Computed values

HfS2 (P-3m1) with As on 1.04% of the S sites (3.1×10²⁰ cm⁻³), bulk layered crystal, periodic array of neutral dopants, at the undoped r2SCAN+rVV10 lattice, no spin-orbit coupling | LAK on r²SCAN+rVV10 geometries (remark: not checked against measurements; the valence band edge is ill-defined) | theoretical mean energy of the lowest minority-spin As p level in the gap (above the valence band edge): 0.10 eV | theoretical bottom of the lowest minority-spin As p level in the gap (above the valence band edge): 0.01 eV | theoretical top of the lowest minority-spin As p level in the gap (above the valence band edge): 0.24 eV | filling of the lowest minority-spin As p level in the gap: 100 % | share on As of the lowest minority-spin As p level in the gap: 28 %